{"compound": "LuSiGeNbO8", "space_group": "I-4m2, No. 119", "method": "r²SCAN", "static dielectric constant κ": 15.5}
{"compound": "vacancy-ordered double perovskite Rb2SnCl6", "space_group": "Fm-3m", "system": "+1.5% uniaxial strain along [110]", "method": "r²SCAN", "static dielectric constant κ": 6.6}